Simulation summary

compound  space group  system  functional  remark  result
the reaction CH2NH* → CHNH* + H* on Co/Si-terminated CoSi(100)  -  -  RPBE//rev-vdW-DF2  not checked against measurements  reaction energy (each species adsorbed separately) 0.48 eV
free-standing ZrO2 slab (parent phase: monoclinic P21/c, orientation: (001), cation layers: 6)  -  2×1 in-plane supercell, unpassivated  r2SCAN on r2SCAN+rVV10 geometries  not checked against measurements  surface energy (mean of both faces) 1.56 J/m²; energy relative to the bulk monoclinic (P21/c) phase 437.0 meV per cation; magnitude of the difference between its faces' vacuum levels 0.00 eV
Bi-doped 3C-SiC (F-43m) with 3.12% of the C sites substituted (1.5×10²¹ cm⁻³)  -  neutral dopants arranged periodically, fixed undoped r2SCAN cell, without spin-orbit interaction  HSE06 on r2SCAN geometries  not checked against measurements; the mass is rough, as the band is strongly mixed  band velocity relative to the undoped band's (corrected for the array's band folding, at the Fermi surface) 1.06
alpha-Al  -  (Ge_Al–Va_Al) defect complex, at the lowest point of the migration energy curve  RPBE  the same calculation in PBEsol missed its lab check  relaxation volume -3.2 Å³
an isolated pair of neutral Y and Ba atoms  -  lowest electronic state found  scalar-relativistic r2SCAN  -  highest occupied orbital energy (1.4 Å apart) -3.67 eV; highest occupied orbital energy (1.5 Å apart) -3.38 eV; highest occupied orbital energy (1.6 Å apart) -3.26 eV; highest occupied orbital energy (1.8 Å apart) -2.77 eV; highest occupied orbital energy (2 Å apart) -2.43 eV; highest occupied orbital energy (2.2 Å apart) -2.33 eV
wurtzite GaN  No. 186  Na_Ga, charge -1, spin 1/2, about Cs symmetry, nucleus: Na with 4 N at 2.19 to 2.26 Å, part of the defect, 2.26 Å from the atom with the most spin  DD-PBE0 on HSE06 geometries  the isotropic part lacks core polarization  isotropic ²³Na hyperfine coupling a -14.5 MHz; axial ²³Na hyperfine coupling b (A∥ = a + 2b) 10.6 MHz
(2×1)-reconstructed Si(100) carrying one H on every dimer atom  -  etch step (*O)(*Si)(*SiH)SiF + HF(g) → (*O)(*SiH)SiF2 + *SiH (HF breaking the Si-Si back bond; O inserted in one of its back bonds), 1.18 nm² slab cell  transition-state theory on r2SCAN+rVV10  this method missed its lab check on barriers  log10 of the rate of crossing the barrier in s⁻¹ (from the gas at 1 Torr, per free site, 25 °C) -16.2; log10 of the rate of crossing the barrier in s⁻¹ (from the gas at 1 Torr, per free site, 250 °C) -7.9; log10 of the rate of crossing the barrier in s⁻¹ (from the gas at 1 Torr, per free site, 600 °C) -3.4; log10 of the rate constant of crossing the barrier in s⁻¹ (from the adsorbed state, 25 °C) -12.8; log10 of the rate constant of crossing the barrier in s⁻¹ (from the adsorbed state, 250 °C) -1.9; log10 of the rate constant of crossing the barrier in s⁻¹ (from the adsorbed state, 600 °C) 3.8
Al3Sc intermetallic  No. 221  Mo_Al at the (111) APB, fault vector 1/2[1-10]  r2SCAN (VASP)  -  Bader charge of Mo (on the site nearest the fault plane) -1.4 e; shortest Mo-Al distance (on the site nearest the fault plane) 2.776 Å; displacement of Mo off its site (on the site nearest the fault plane) 0.06 Å; Bader charge of Mo (far from the fault) -1.3 e; shortest Mo-Al distance (far from the fault) 2.796 Å; displacement of Mo off its site (far from the fault) 0.00 Å
gas-phase reaction [ZnMe(OEt)]2 → 2 ZnMe(OEt)  -  -  ωB97M(2)//PBE0-D3(BJ)  not checked against measurements  dissociation enthalpy at 298 K 156.4 kJ/mol
m-Hf0.5Zr0.5O2 (space group P21/c) with substitutional Gd at 6.25% and Ce at 3.12% of cation sites plus charge-compensating vacancies at 1.56% of O sites  -  0 GPa, Zr15Hf14Gd2CeO63 quasirandom supercell, single configuration  DFT-r2SCAN  not checked against measurements  mean optical permittivity 4.69
alpha-quartz SiO2  -  (Mg_Si–Mg_Si) defect complex, charge -2, atom: Mg with 4 O at 1.85 to 2.03 Å, part of the defect  r2SCAN ΔSCF  such values missed their lab check, which had only other elements; the frozen core may make Mg's shifts 10 to 20% too large  core-level Mg 2p binding-energy shift (relative to Mg on Si's site at charge -2) 1.31 eV; initial-state part of the Mg 2p shift (relative to Mg on Si's site at charge -2) 1.38 eV; final-state (screening) part of the Mg 2p shift (relative to Mg on Si's site at charge -2) -0.07 eV
gaseous As(iPr)Cl2  -  name: dichloro(isopropyl)arsine  ωB97M-V//ωB97X-D3(BJ)  -  As 4p share of the extra electron's orbital in the relaxed anion 77 %; Cl 3p share of the extra electron's orbital in the relaxed anion 19 %; root-mean-square radius of the extra electron's orbital in the relaxed anion 1.9 Å
InGaZnO4 in the amorphous state  -  O atom (bonded to 1 In, 2 Ga and 1 Zn; 3.26 Å from the defect) at an O vacancy holding one H (charge +1; as H on metal; the missing O was bonded to 1 In, 1 Ga and 1 Zn; nearest metals Ga at 2.0 Å, In at 2.3 Å, Zn at 2.5 Å, Ga at 2.8 Å and Ga at 3.2 Å)  LAK on r2SCAN geometries  such values missed their lab check; a learned potential made the glass; the sign means little, as η is near 1  quadrupole coupling C_Q of ¹⁷O -1.23 MHz
beta-Ga2O3  -  Cu_Ga, Ga site, CN = 6 (O), d_avg = 2.00 Å, M = 2 μB (q = 0), 1 μB (q = -1)  HISS + one-dimensional multiphonon theory with HSE06 coupling  from an extrapolated curve; depends on where the coupling is taken; such values missed their lab check badly, and real capture can be far faster  direct multiphonon capture cross-section at 300 K (electron capture at charge 0) 7.2e-24 cm²
4H-SiC  P63mc  interstitial F next to interstitial O, 4H polytype, charge 0, spin 1/2, about Cs symmetry, nucleus: Si with 4 C at 1.88 to 1.91 Å, 4.6 Å from the atom with the most spin  PBEsol on HSE06 geometries  this charge is never the stable one  net spin on the atom (in its Voronoi cell) 0.027 electrons
gas-phase reaction WOCl4(NH2Me) → WOCl4 + MeNH2  -  -  PBE0-D3(BJ)  this method missed its lab check  bond dissociation enthalpy at 298 K 100.8 kJ/mol; reaction entropy at 298 K and 1 bar 157 J/(mol K)
AuAl  P21/m  Au vacancy, the 2e Au site whose nearest neighbor is Al at 2.59 Å, cell with β = 92°  LAK + defect scattering theory  not checked against measurements  residual resistivity in the dilute limit (averaged over directions) 8.12 μΩ cm per at.%
nickel silicide Ni2Si  No. 62  -  DFT-PBEsol  not checked against measurements  ballistic conductance per area (across the (111) plane) 0.677 ×10¹⁵ S/m²; ballistic conductance per area (mean over all planes) 0.664 ×10¹⁵ S/m²
amorphous In-Ga-Zn oxide (In:Ga:Zn = 1:3:6)  -  O atom (bonded to 1 Ga and 2 Zn at 1.83 to 1.95 Å), defect-free, quenched sample 2  DFT-r2SCAN  such values missed their lab check; a learned potential made the glass; the sign means little, as η is near 1  quadrupole coupling C_Q of ¹⁷O 4.00 MHz; field-gradient asymmetry η 1
monoclinic HfO2  -  P_Hf, charge state -1, off-center P, phonon-carrier scattering neglected, directionally averaged  r2SCAN + T-matrix and Boltzmann transport  this method missed its lab check on dopants that give free carriers; the defect's scattering is probably a little low; the host's anharmonic force constants fit less well than usual  threshold defect concentration (lowering the lattice thermal conductivity at 300 K by 10%) 5.4e+19 cm⁻³; threshold defect concentration (lowering the lattice thermal conductivity at 300 K by 50%) 8.1e+20 cm⁻³
gas-phase reaction Lu(OtBu)3 → Lu(OH)(OtBu)2 + Me2C=CH2  -  -  ωB97M(2)//PBE0-D3(BJ)  not checked against measurements  reaction enthalpy at 298 K 69.7 kJ/mol
β-Si3N4(0001) with 6.0 NH2 and 6.0 NH per nm²  -  etch step (*N)2SiF2 + COF2(g) → (*N)SiF3 + *N(COF) (COF2 breaking the Si-N back bond; once the site has reacted with 1 HF; the site also has a dative bond to *NH2), 1.50 nm² cell  HSE06-D3(BJ)//r2SCAN+rVV10  not checked against measurements  adsorption energy before reaction (negative if bound) -0.40 eV; reaction energy (from the separated reactants to the product) 0.14 eV
B11 TiCu  -  -  LAK  not checked against measurements  product ρλ of resistivity and mean free path (constant mean free path, along a) 10.1 ×10⁻¹⁶ Ω m²; product ρλ of resistivity and mean free path (constant mean free path, along c) 19.8 ×10⁻¹⁶ Ω m²; product ρλ of resistivity and mean free path (constant mean free path, averaged over directions) 12.0 ×10⁻¹⁶ Ω m²
bare W(110)  -  SiH3(NSi2H6) adsorbed on a full inhibitor layer of (dimethylamino)trimethylsilane (bound by SiMe3(NMe2) → SiC5H14N* + ½ H2; 2.0 per nm²), 1.48 nm² cell, gas at 10 Pa  transition-state theory on r2SCAN+rVV10  not checked against measurements; the inhibitors move aside, over an unknown barrier; with estimated vibrations  log10 of the equilibrium fractional coverage by the intact molecule, ignoring reactions (250 °C) 0.0
gas-phase bond cleavage in SnH2I⁻ yielding SnH2 + I⁻  -  -  ωB97M-V//ωB97X-D3(BJ)  not checked against measurements  dissociation energy at 0 K 1.39 eV
Rh(CH2CHCCH2)* → Rh* + CH2CHCCH2* on the Rh(111) surface  -  -  r2SCAN+rVV10//rev-vdW-DF2  this method puts whole depositions too far uphill; the slab's lower magnetic state isn't used  reaction energy (each species adsorbed separately) 0.25 eV
O-precovered Ru(0001) (0.25 ML, hcp sites, 2×2)  -  surface Ru atom (bonded to 9 Ru, and to C of the adsorbate; 1.1 Å below the adsorbate-free surface's top heavy atom) beside the adsorbed product of the step Ru(dmbd)(CO)3 → Ru(dmbd)(CO)2* + CO* (dmbd = 2,3-dimethylbutadiene), 0.99 nm⁻² coverage  r2SCAN on r2SCAN+rVV10 geometries  the product may have lower forms  Bader charge of Ru (ground state) 0.11 e; Bader charge of Ru (with the core hole, counting its charge) -0.20 e
lutetium nickel phosphide Lu2Ni12P7  No. 174  r2SCAN-optimized geometry  DFT-HSE06  -  ballistic conductance per area (across the (0001) plane) 0.450 ×10¹⁵ S/m²; ballistic conductance per area (across the (10-10) plane) 0.177 ×10¹⁵ S/m²; ballistic conductance per area (across the (11-20) plane) 0.179 ×10¹⁵ S/m²; ballistic conductance per area (across the (10-11) plane) 0.419 ×10¹⁵ S/m²
amorphous Al2O3 with 7.2 OH per nm²  -  reaction Mo(CO)6 → Mo(CO)5* + CO at a full inhibitor layer of butylphosphonic acid (bound by BuPO3H2 + OH* → PC4H10O3* + H2O; 5.4 per nm²), less one molecule per cell,, 1.11 nm² cell, gas at 10 Pa  transition-state theory on ωB97M-V//r2SCAN+rVV10  not checked against measurements; from a constrained structure, not a true saddle; one patch of a glass that a learned potential made; the reference layer relaxed to a lower form; the slab has a lower form; with estimated vibrations  log10 of the rate constant of the reaction from the adsorbed state in s⁻¹ (250 °C) -35.6
Σ75 (7-51)[11-2] symmetric tilt grain boundary in fcc Cu  -  -  r2SCAN + Landauer transport  this method missed its lab check  specific resistance 0.0891 fΩ m²; mean electron reflection probability 9.39 %; Landauer conductance per area 1.054 ×10¹⁵ S/m²
neutral complex [CoCl(OH)(H2O)3] in water  -  trigonal bipyramidal, quartet  B3LYP-D4/C-PCM with no outer waters  -  bond length from Co to Cl 2.332 Å; bond length from Co to hydroxide 1.909 Å; shortest bond length from Co to water 2.088 Å; longest bond length from Co to water 2.283 Å
aqueous cleavage of the Si-O bond of Si(OSiH3)2(SiH3)-OSiH3 (a cluster model of silicon's native oxide) by acid hydrolysis with H3O⁺  -  microsolvated by 3 extra waters, 1 mol/L etchant, direct reaction without forming an adduct, not the most favorable path found  PBE0-D3(BJ)/SMD//B3LYP-D4  this method missed its lab check; probably too high, as the hydronium must stay beside the bond  Gibbs energy barrier at 25 °C (largest rise from the reactants or any minimum reached first) 103.7 kJ/mol